{"compound": "monoclinic ZrO2", "system": "Fe atom occupying a Zr lattice site (Fe(Zr)), charge 0, spin 2, about C1 symmetry, nucleus: Zr with 7 O at 2.04 to 2.27 Å, 3.15 Å from the atom with the most spin", "method": "DD-PBE0 on HSE06 geometries", "remark": "hardly checked against measurements for such a metal; the ground state is unsure; the isotropic part is numerically unsure by about 3 MHz; the isotropic part lacks core polarization", "isotropic ⁹¹Zr hyperfine coupling a [MHz]": -3.81}
{"compound": "HfZrO4", "space_group": "Pc", "system": "vacancy of Hf, polar orthorhombic phase, Hf and Zr in alternate (001) planes, charge -1, spin 1/2, about C1 symmetry, nucleus: Zr with 7 O at 2.07 to 2.42 Å, 3.26 Å from the atom with the most spin", "method": "HSE06 hybrid DFT", "remark": "the state is in doubt; the isotropic part is numerically unsure by about 3 MHz; the isotropic part lacks core polarization", "isotropic ⁹¹Zr hyperfine coupling a [MHz]": 3.34}